We ran r²SCAN on r²SCAN+rVV10 geometries on a free-standing (100) film of 6 cation layers cut from polar orthorhombic (Pca21) HfO2 (polar axis c, 1×2 cell, bare, doped with 1 Nb for Hf and 1 N for O per 51 Å² cell, dopants in the second cation layer) (remark: the same calculation in r2SCAN+rVV10 missed its lab check; the doped film is only metastable; the doped film is only metastable with the dopants in the middle) and found that its E_seg (vs. film center, < 0 favorable) is -0.180 eV per Nb.

When a free-standing (001) slab of polar orthorhombic (Pca21) ZrO2 with 6 cation layers (polar axis c, 1×2 cell, with 2 × (OH⁻ added on the positive face and H⁺ added on the negative face), doped with 1 Nb for Zr and 1 N for O per 53 Å² cell, dopants in the outermost cation layer at the polarization's negative face) is calculated with r²SCAN+rVV10 (remark: this method missed its lab check), the E_seg (vs. film center, < 0 favorable) is -1.234 eV per Nb.